TiTa2W2Mo4 (space group C2/m, No. 12) was studied in DFT (r2SCAN), where its mean Bader basin volume (Ti) equals 10.1 Å³, its mean Bader basin volume (Ta) equals 15.3 Å³, its mean Bader basin volume (W) equals 18.5 Å³ and its mean Bader basin volume (Mo) equals 17.0 Å³.
Within DFT (r2SCAN), Ca3Mn2N4 (space group Pnna, No. 52) is found to have a mean Bader basin volume (Ca) of 12.7 Å³, a mean Bader basin volume (Mn) of 10.7 Å³ and a mean Bader basin volume (N) of 15.8 Å³.
Within DFT (r2SCAN), YPt6B2 (space group P6/mmm) is found to have a mean Bader basin volume (Y) of 14.8 Å³, a mean Bader basin volume (Pt) of 20.1 Å³ and a mean Bader basin volume (B) of 5.8 Å³.
Within r2SCAN+rVV10, NaTlGaBr3 (space group P2_1/m, No. 11) is found to have a mean Bader basin volume (Na) of 9.5 Å³, a mean Bader basin volume (Tl) of 31.0 Å³, a mean Bader basin volume (Ga) of 19.3 Å³ and a mean Bader basin volume (Br) of 38.7 Å³.
Yb2Ru3RhSi4 (space group P-4m2) was studied in DFT (r2SCAN), where its mean Bader basin volume (Yb) equals 15.1 Å³, its mean Bader basin volume (Ru) equals 19.5 Å³, its mean Bader basin volume (Rh) equals 19.5 Å³ and its mean Bader basin volume (Si) equals 14.1 Å³.
barium manganese arsenide (space group I4/mmm, No. 139) was studied in DFT (r2SCAN), where its mean Bader basin volume (Ba) equals 27.6 Å³, its mean Bader basin volume (Mn) equals 14.1 Å³ and its mean Bader basin volume (As) equals 30.5 Å³.
Within r2SCAN+rVV10, V5S8 (space group P312) is found to have a mean Bader basin volume (V) of 9.2 Å³ and a mean Bader basin volume (S) of 20.5 Å³.
Within DFT (r2SCAN), K2Hf(BO3)2 (space group R-3m, No. 166) is found to have a mean Bader basin volume (K) of 17.5 Å³, a mean Bader basin volume (Hf) of 9.9 Å³, a mean Bader basin volume (B) of 1.6 Å³ and a mean Bader basin volume (O) of 15.3 Å³.
Within DFT (r2SCAN), TiMoAl6 (space group P4/mmm, No. 123) is found to have a mean Bader basin volume (Ti) of 11.8 Å³, a mean Bader basin volume (Mo) of 26.2 Å³ and a mean Bader basin volume (Al) of 13.9 Å³.
La6Ge3Se14 (space group P3) was studied in r2SCAN+rVV10, where its mean Bader basin volume (La) equals 21.7 Å³, its mean Bader basin volume (Ge) equals 15.7 Å³ and its mean Bader basin volume (Se) equals 31.2 Å³.
Within DFT (r2SCAN), Ba4CaTi5O15 (space group P4/mmm, No. 123) is found to have a mean Bader basin volume (Ba) of 20.1 Å³, a mean Bader basin volume (Ca) of 12.4 Å³, a mean Bader basin volume (Ti) of 6.9 Å³ and a mean Bader basin volume (O) of 12.3 Å³.
Cs2AgZn(SCN)5 (space group Pmn2_1, No. 31) was studied in DFT (r2SCAN), where its mean Bader basin volume (Cs) equals 39.6 Å³, its mean Bader basin volume (Ag) equals 22.1 Å³, its mean Bader basin volume (Zn) equals 11.0 Å³, its mean Bader basin volume (C) equals 11.5 Å³, its mean Bader basin volume (N) equals 20.4 Å³ and its mean Bader basin volume (S) equals 30.8 Å³.
C2H8CdN4O8Re2S2 (space group P-1, No. 2) was studied in r2SCAN+rVV10, where its mean Bader basin volume (S) equals 27.2 Å³.
Within r2SCAN+rVV10, KTlCl4 (space group I4_1/a, No. 88) is found to have a mean Bader basin volume (K) of 20.4 Å³, a mean Bader basin volume (Tl) of 20.2 Å³ and a mean Bader basin volume (Cl) of 33.1 Å³.
Within DFT (r2SCAN), CaCuZnGe2 (space group I-4m2, No. 119) is found to have a mean Bader basin volume (Ca) of 13.8 Å³, a mean Bader basin volume (Cu) of 15.7 Å³, a mean Bader basin volume (Zn) of 15.2 Å³ and a mean Bader basin volume (Ge) of 22.6 Å³.
Within DFT (r2SCAN), CaRh2In2 (space group P4/mbm, No. 127) is found to have a mean Bader basin volume (Ca) of 13.7 Å³, a mean Bader basin volume (Rh) of 21.4 Å³ and a mean Bader basin volume (In) of 19.2 Å³.